transition-state theory on r2SCAN+rVV10 run on bare Ru(0001), reaction TiCl4 → TiCl4* (between the inhibitors) at a full inhibitor layer of bis(dimethylamino)dimethylsilane (bound by SiMe2(NMe2)2 → SiC6H17N2* + ½ H2; 1.9 per nm²), 1.57 nm² cell, gas at 10 Pa (remark: not checked against measurements; from a constrained structure, not a true saddle; other bonds change too; the adsorbed precursor is ionized, so this holds only at about one per cell; the inhibitors move aside, over an unknown barrier; the top may be a constrained point on the way into the layer; with estimated vibrations) finished: log10 of the net rate per site in s⁻¹, ignoring competing reactions (150 °C) = 4.3, log10 of the net rate per site in s⁻¹, ignoring competing reactions (250 °C) = 4.2, log10 of the net rate per site in s⁻¹, ignoring competing reactions (350 °C) = 4.2
transition-state theory on optB88-vdW//r2SCAN+rVV10 run on bare tungsten(110), reaction MoOCl4 → MoOCl3* + Cl* at a full inhibitor layer of bis(dimethylamino)dimethylsilane (bound by SiMe2(NMe2)2 → SiC4H12N* + C2H6N*; 1.3 per nm²), less one molecule per cell,, 1.48 nm² supercell, gas pressure 10 Pa (remark: not checked against measurements; an upper limit; its electronic state is in doubt; with estimated vibrations) finished: log10 of the net rate per site in s⁻¹, ignoring competing reactions (250 °C) = 4.2, log10 of the net rate per site in s⁻¹, ignoring competing reactions (400 °C) = 4.1, log10 of the net rate per site in s⁻¹, ignoring competing reactions (550 °C) = 4.1
transition-state theory on r2SCAN+rVV10 run on OH-terminated amorphous Al2O3 (7.2 OH nm⁻²), reaction O-H* + AlMe3 → O-AlMe2* + CH4 (AlMe3 = trimethylaluminium) at a full inhibitor layer of aniline (bound by aniline + OH* → C6H6N* + H2O; 4.5 per nm²), 1.11 nm² supercell, gas pressure 10 Pa (remark: not checked against measurements; one patch of a glass that a learned potential made; the slab has a lower form; with estimated vibrations) finished: log10 of the net rate per site in s⁻¹, ignoring competing reactions (150 °C) = -10.4, log10 of the net rate per site in s⁻¹, ignoring competing reactions (250 °C) = -9.1, log10 of the net rate per site in s⁻¹, ignoring competing reactions (350 °C) = -8.2
transition-state theory on optB88-vdW//r2SCAN+rVV10 run on OH-terminated amorphous SiO2 (4.1 OH nm⁻²), reaction [C4H9O3P]H* + Mo(NtBu)2(NMe2)2 → [C4H9O3P]Mo(NtBu)2(NMe2)* + HNMe2 (Mo(NtBu)2(NMe2)2 = bis(tert-butylimido)bis(dimethylamido)molybdenum) at a full inhibitor layer of butylphosphonic acid (bound by BuPO3H2 + OH* → PC4H10O3* + H2O; 3.4 per nm²), less one molecule per cell,, 1.45 nm² supercell, gas pressure 10 Pa (remark: not checked against measurements; a chelated product may be lower; a lower path may exist; from a constrained structure, not a true saddle; one patch of a glass that a learned potential made; the slab has a lower form; the top may be a constrained point on the way into the layer; with estimated vibrations) finished: log10 of the net rate per site in s⁻¹, ignoring competing reactions (150 °C) = 2.3, log10 of the net rate per site in s⁻¹, ignoring competing reactions (250 °C) = 1.9, log10 of the net rate per site in s⁻¹, ignoring competing reactions (350 °C) = 0.3
transition-state theory on optB88-vdW//r2SCAN+rVV10 run on clean (100) surface of TiN, reaction [C4H11O3Si]* + Ru(tmm)(CO)3 → [C4H11O3Si]Ru(tmm)(CO)2* + CO (Ru(tmm)(CO)3 = tricarbonyl(trimethylenemethane)ruthenium) at a full inhibitor layer of butyltrihydroxysilane (bound by Si(nBu)(OH)3 → SiC4H11O3* + ½ H2; 5.6 per nm²), less one molecule per cell,, 1.78 nm² supercell, gas pressure 10 Pa (remark: not checked against measurements; from a constrained structure, not a true saddle; the final products' energy is unknown; with estimated vibrations) finished: log10 of the net rate per site in s⁻¹, ignoring competing reactions (150 °C) = -42.9, log10 of the net rate per site in s⁻¹, ignoring competing reactions (250 °C) = -35.2, log10 of the net rate per site in s⁻¹, ignoring competing reactions (350 °C) = -29.9
transition-state theory on rev-vdW-DF2//r2SCAN+rVV10 run on amorphous Si3N4 with 4.3 NH2 and 4.3 NH per nm², reaction N-H* + MoO2Cl2 → N-MoO2Cl* + HCl at a full inhibitor layer of 2,2,6,6-tetramethyl-3,5-heptanedione (enol) (bound by Hthd + NH2* → C11H19O2* + NH3; 1.7 per nm²), less one molecule per cell,, 1.16 nm² cell, gas at 10 Pa (remark: not checked against measurements; its edge-sharing tetrahedra may be unusually reactive; one patch of a glass that a learned potential made; the reference layer relaxed to a lower form; the slab has a lower form; with estimated vibrations) finished: log10 of the net rate per site in s⁻¹, ignoring competing reactions (250 °C) = -0.6, log10 of the net rate per site in s⁻¹, ignoring competing reactions (400 °C) = -0.6, log10 of the net rate per site in s⁻¹, ignoring competing reactions (550 °C) = -0.5
transition-state theory on optB88-vdW//r2SCAN+rVV10 run on bare Mo(110), reaction HfCp(OMe)3 → Hf(C5H5)(OMe)2* + OMe* (HfCp(OMe)3 = (cyclopentadienyl)trimethoxohafnium), 1.12 nm² cell, gas at 10 Pa (remark: r2SCAN+rVV10 missed its lab check on sticking probabilities; the product can fall back, so it assumes a further step that takes 1 s; with estimated vibrations) finished: log10 of the net rate per site in s⁻¹, ignoring competing reactions (150 °C) = 3.1, log10 of the net rate per site in s⁻¹, ignoring competing reactions (250 °C) = 2.4, log10 of the net rate per site in s⁻¹, ignoring competing reactions (350 °C) = 1.9, log10 of the net rate per site in s⁻¹, ignoring competing reactions (450 °C) = 1.5
transition-state theory on optB88-vdW//r2SCAN+rVV10 run on bare copper(111), reaction C5H9O2* + H2 → tBuCOOH + H* at a full inhibitor layer of pivalic acid (bound by tBuCOOH → C5H9O2* + ½ H2; 3.4 per nm²), 1.48 nm² supercell, gas pressure 10 Pa (remark: r2SCAN+rVV10 missed its lab check on layers' densities and losses) finished: log10 of the net rate per site in s⁻¹, ignoring competing reactions (150 °C) = -4.9, log10 of the net rate per site in s⁻¹, ignoring competing reactions (250 °C) = -3.5, log10 of the net rate per site in s⁻¹, ignoring competing reactions (350 °C) = -2.6, log10 of the net rate per site in s⁻¹, ignoring competing reactions (450 °C) = -1.8
transition-state theory on rev-vdW-DF2//r2SCAN+rVV10 run on OH-terminated amorphous HfO2 (6.7 OH nm⁻²), reaction [C4H12NSi]* + Ru(tmm)(CO)3 → [C4H12NSi]Ru(tmm)(CO)2* + CO (Ru(tmm)(CO)3 = tricarbonyl(trimethylenemethane)ruthenium) at a full inhibitor layer of bis(dimethylamino)dimethylsilane (bound by SiMe2(NMe2)2 + H* → SiC4H12N* + C2H7N; 1.7 per nm²), less one molecule per cell,, 1.19 nm² supercell, gas pressure 10 Pa (remark: not checked against measurements; an unconfirmed saddle; one patch of a glass that a learned potential made; with estimated vibrations) finished: log10 of the net rate per site in s⁻¹, ignoring competing reactions (150 °C) = -20.8, log10 of the net rate per site in s⁻¹, ignoring competing reactions (250 °C) = -16.8, log10 of the net rate per site in s⁻¹, ignoring competing reactions (350 °C) = -14.1